Calculated properties

According to r²SCAN+rVV10, BaAu2SnBi [P21/m] has a volumetric mass density of 10.5 g/cm^3. At the r2SCAN meta-GGA level, CuIn5 [P4/mmm] shows a volumetric mass density of 7.63 g/cm^3. At the r2SCAN meta-GGA level, CaMgAgGa2 [I-4m2] (remark: elastically unstable) shows a volumetric mass density of 4.93 g/cm^3. At the r2SCAN meta-GGA level, YRh6P4 [P-6m2] shows a volumetric mass density of 8.85 g/cm^3. At the r²SCAN+rVV10 level, C16H20CoO10 [P-1] shows a volumetric mass density of 1.81 g/cm^3. According to r2SCAN meta-GGA, La2AuGa4Al3 [P-4m2] has a volumetric mass density of 6.77 g/cm^3. At the r²SCAN+rVV10 level, C6H10Ba2O12S2 [P21/m] shows a volumetric mass density of 2.83 g/cm^3. At the r²SCAN+rVV10 level, C6H4Cl2N2Ni [Pnma] (remark: elastically unstable) shows a volumetric mass density of 2.03 g/cm^3. At the r2SCAN meta-GGA level, Sr2ScHfO6 [C2/m] shows a volumetric mass density of 5.99 g/cm^3. At the r2SCAN meta-GGA level, BaSrCaWO6 [P-1] shows a volumetric mass density of 6.29 g/cm^3. At the r2SCAN meta-GGA level, Ba5Al3F19 [I4/m] shows a volumetric mass density of 4.72 g/cm^3. At the r²SCAN+U level, CuNi2F6 [P42/mnm] (remark: elastically unstable) shows a volumetric mass density of 4.90 g/cm^3.